Computed values

formula; symmetry; system; method; mean electronic relative permittivity; long-wavelength refractive index (mean over directions)
BaO₄Br₂; No. 68; -; r²SCAN+D3(BJ)-ATM; 3.236; 1.799
Mg₂GaBiO₆; No. 146; -3% biaxial strain in the (10-10) plane; r²SCAN+D4; 4.492; 2.119